DFT results

1. SnCu4Ni2Sb7 (space group Pm, No. 6): r2SCAN unit-cell edge length a 7.301 Å, unit cell dimension b 4.196 Å, cell parameter along the c axis 9.605 Å, mass per unit volume 7.849 g cm⁻³, avg. NN distance rNN 2.614 Å, conventional-cell β 105.1 degrees